Calculated properties

We ran r2SCAN meta-GGA on Y4PdPtN4 [Cmmm, orthorhombic] and found that its DOS near EF (about ±0.2 eV) is 0.041 states/eV per atom.
When Nb2CS2 [R-3m] is calculated with vdW-DF2, the DOS near EF (about ±0.2 eV) is 0.338 states/eV per atom.
When Hf3NbC2N2 [R3m] (on the lattice of Ti3NbC2N2) is calculated with r2SCAN meta-GGA, the DOS near EF (about ±0.2 eV) is 0.234 states/eV per atom.
We ran r2SCAN+SOC on CuTi2Sb3 [P-4m2, tetragonal] and found that its DOS near EF (about ±0.2 eV) is 0.709 states/eV per atom.